Calculated properties

We ran r2SCAN+rVV10 with HSE06 band edges on a Se vacancy (VSe) in WMoSe4 (space group Cmm2, No. 35) (site 4e at 0 0.12 0.33) and found that its zero phonon line (hole capture at charge -1) is 0.93 eV, its relaxation energy (hole capture at charge -1) is 0.09 eV, its mean phonon energy (hole capture at charge -1) is 21 meV, its lower bound on the Huang Rhys factor (hole capture at charge -1) is 4.4, its classical barrier to nonradiative capture (hole capture at charge -1) is 1.94 eV and its emission peak if radiative (hole capture at charge -1) is 0.84 eV.

When interstitial Se in Zn2TeSe (space group Cm) is calculated with r2SCAN+rVV10 with HSE06 band edges, the zero phonon line (electron capture at charge +2) is 1.76 eV, the relaxation energy (electron capture at charge +2) is 0.62 eV, the emission peak if radiative (electron capture at charge +2) is 1.15 eV and the emission width at 300 K (electron capture at charge +2) is 0.42 eV.

We ran r2SCAN with HSE06 band edges on Sr vacancy in SrY2O4 (space group Fd-3m) and found that its zero phonon line (electron capture at charge -1) is 3.48 eV, its relaxation energy (electron capture at charge -1) is 1.22 eV, its mean phonon energy (electron capture at charge -1) is 48 meV, its lower bound on the Huang Rhys factor (electron capture at charge -1) is 25.4, its classical barrier to nonradiative capture (electron capture at charge -1) is 1.04 eV and its emission peak if radiative (electron capture at charge -1) is 2.26 eV.

When a substitutional Sn impurity at the In site (SnIn) in AgZn2InTe4 (space group I-42m, No. 121) is calculated with r2SCAN+rVV10 with HSE06 band edges, the zero phonon line (hole capture at charge 0) is 0.99 eV, the relaxation energy (hole capture at charge 0) is 0.23 eV, the mean phonon energy (hole capture at charge 0) is 15 meV, the lower bound on the Huang Rhys factor (hole capture at charge 0) is 14.9, the classical barrier to nonradiative capture (hole capture at charge 0) is 0.64 eV and the emission peak if radiative (hole capture at charge 0) is 0.76 eV.